First-principles data

chalcopyrite SnZnAs$_{2}$ [I$\bar{4}$2d] by r2SCAN+rVV10 shifted to the HSE06 gap -> refractive index at 589 nm (across c) 4.34, refractive index at 589 nm (along c) 4.37